When trimethylgallium adsorbed on a full inhibitor layer of aniline (bound by aniline + OH* → C6H6N* + H2O; 4.2 per nm²), less one molecule per cell, on amorphous HfO2 with 6.7 OH per 100 Å² of surface (1.19 nm² cell, gas at 10 Pa) is calculated with transition-state theory on rev-vdW-DF2//r2SCAN+rVV10 (remark: not checked against measurements; one patch of a glass that a learned potential made; with estimated vibrations), the log10 of the equilibrium fractional coverage by the intact molecule, ignoring reactions (250 °C) is -7.4.